DFT results

HfSnS2Se2, sheet / PW91 (remark: doubtful) / DOS within ~0.4 eV of EF: 0.144 states/eV per atom